Crystal & Case & Functional & Remark & Result \\
\hline
a-SiCN:H (21 at.% H, Si₄₆N₃₂C₂₆H₂₈) & reaction Si-N + H2O → Si-OH + H-N of one molecule with one Si-N bond, one representative 1.79 Å bond, attacked Si coordinated by 3 N and 1 C, leaving N by 3 Si at 116° and 120° to that bond & r2SCAN+rVV10 & the glass is a bond-switching model; this glass's gap and easiest reactions may be those of defects; the attacked bond doesn't fully break & ZPE correction to the reaction energy (from the gas-phase molecule and pristine glass) 0.14 eV \\
silicon (100)-(2×1) with a single hydrogen on each dimer atom & etch step (*O)2(*SiH)SiH + H(g) → (*O)2SiH2 + *SiH• (H• breaking the Si-Si dimer bond; O inserted in two of its back bonds), 1.18 nm² surface cell & r2SCAN+rVV10 & - & zero-point energy correction to the reaction energy, from separated reactants to product 0.19 eV \\
otherwise adsorbate-free Si(001)-(2×1) & reaction Br* + H* → HBr(g) (recombinative desorption) at neighbouring atoms of two dimers in one row (Ge-Br and Ge-H), 2.36 nm² surface cell & r2SCAN+rVV10 & a state with two lone dangling bonds may have a lower, spin-polarized form & ΔZPE of reaction (to separated products) -0.08 eV \\
GaAs(001)-β2(2×4), clean & reaction GaCl3(g) → GaCl2* + Cl* (dissociative adsorption; GaCl2 goes to the Ga atom and Cl to the As atom) at a threefold atom at the trench's edge and the dimer atom that it bears (bare Ga and bare As), 2.55 nm² surface cell & r2SCAN+rVV10 & one fragment hasn't reached its own site; other bonds change too & zero-point energy correction to the reaction energy from the separated reactants to the product 0.00 eV \\
HfO₂ in the amorphous state & reaction Hf-O + CH3OH → Hf-OCH3 + H-O of one molecule with one Hf-O bond, one representative bond of length 2.17 Å between the attacked Hf (bound to 7 O) and the departing O (bound to 4 Hf, at 101°, 106° and 130° to the bond) & r2SCAN+rVV10 & a learned potential made the glass; other bonds change too; the attacked bond doesn't fully break & ZPE correction to the reaction energy (from the gas-phase molecule and pristine glass) 0.19 eV \\
Ir(111) with 1.0×10¹⁴ cm⁻² F adsorbed on the terrace & etch step *IrF5 + *F → IrF6(g) (the Ir is an adatom, and takes F from the terrace), 1.02 nm² surface cell & r2SCAN+rVV10 & the open-shell product is less sure & ΔZPE of reaction with the products at infinite separation 0.03 eV \\
H-covered GaN(0001) & reaction InCH3(g) + H* → InH(CH3)* (insertion in a surface bond) at a surface Ga atom, H on three top atoms in four, 1.05 nm² cell & r2SCAN+rVV10 & other bonds change too & zero-point energy correction to the reaction energy from the separated reactants to the product 0.07 eV \\
Pt(111) with 3.7×10¹⁴ cm⁻² F adsorbed on the terrace & etch step *PtF + *F → PtF2(g) (the Pt is an adatom, and takes F from the terrace), 1.07 nm² surface cell & r2SCAN+rVV10 & its electronic state is in doubt; the open-shell product is less sure & ΔZPE of reaction with the products at infinite separation -0.01 eV \\
hydroxylated rutile SnO₂(110) with 4.7 terminal OH and 4.7 bridging OH per nm² & reaction O-H* + SnI4 → O-SnI3* + HI (first ligand exchange), 1.29 nm² surface cell & r2SCAN+rVV10 & other bonds change too; sensitive to the slab's thickness & ZPE contribution to the overall reaction energy, with reactants and products both at infinite separation -0.16 eV \\
α-cristobalite SiO₂(101) slab terminated by 4.9 single Si–OH groups per nm² of surface & etch step (*O)3Hf(OH) + HF(g) + H2O(g) → (*O)3HfF + H2O(g) + H2O(g) (HF replacing OH, with H2O as the proton's relay; Hf in place of the reacting Si atom), 1.63 nm² surface cell & r2SCAN+rVV10 & - & zero-point vibrational energy (ZPVE) correction to the reaction energy, with reactants and products at infinite separation 0.02 eV \\
clean (0001) face of β-Si₃N₄ & reaction Hf(NMe2)4 → Hf(NMe2)3* + NMe2* (dissociative adsorption), 1.50 nm² surface cell & r2SCAN+rVV10 & other bonds change too & zero-point energy correction to the reaction energy from the separated reactants to the product 0.09 eV \\
In₂O₃ in the amorphous state & reaction In-O + H2O → In-OH + H-O of one molecule with one In-O bond, one representative bond of length 2.15 Å between the attacked In (bound to 5 O) and the departing O (bound to 4 In, at 96°, 102° and 110° to the bond) & r2SCAN+rVV10 & a learned potential made the glass; other bonds change too; the molecule falls apart with no barrier; the attacked bond doesn't fully break; counted from a lower form of the glass & ZPE correction to the reaction energy (from the gas-phase molecule and pristine glass) 0.15 eV \\
amorphous Hf2Si2O5N2 & reaction Hf-O + HF → Hf-F + H-O of one molecule with one Hf-O bond, at one 2.04 Å bond picked for a low transition state, with the attacked Hf bonded to 2 N and 3 O, and the leaving O to 3 Hf at angles of 100° and 143° to the bond & r2SCAN+rVV10 & a learned potential made the glass; the attacked bond doesn't fully break & ZPE correction to the reaction energy (from the gas-phase molecule and pristine glass) 0.10 eV \\
H-covered 4H-SiC(000-1) with bilayer steps & reaction H(g) + H* → H2(g) (abstraction by a radical) at a surface Si atom at a step's edge, 2.62 nm² cell & r2SCAN+rVV10 & - & ZPE contribution to the overall reaction energy, with reactants and products both at infinite separation 0.03 eV \\
W(110) with 3.5×10¹⁴ cm⁻² Cl adsorbed on the terrace & etch step *WOCl3 + *Cl → WOCl4(g) (the W is an adatom, and takes Cl from the terrace), 1.13 nm² surface cell & r2SCAN+rVV10 & the initial surface has a lower form & ΔZPE of reaction with the products at infinite separation 0.00 eV \\
bare copper (100) facet & etch step HBr(g) → Br (on 4 Cu) + H (on 2 Cu) (HBr breaking its H-Br bond), 1.01 nm² surface cell & r2SCAN+rVV10 & - & zero-point energy correction to the reaction energy, from separated reactants to product 0.01 eV \\